Calculated properties

monoclinic Ti₂WCo₃Al₂Ge (Pm) by HSE06 (remark: doubtful: it includes the strain energy of another functional's geometry) → mixing enthalpy with respect to Amm2 Ti₂WCo₃Ge₃ and Amm2 Ti₂WCo₃Al₃ 23.26 meV per atom
Ti2WCo3AlGe2 (Pm) by r2SCAN (remark: doubtful: the cell and its end members may not have kept one structure) → mixing enthalpy with respect to Amm2 Ti₂WCo₃Ge₃ and Amm2 Ti₂WCo₃Al₃ 17.85 meV per atom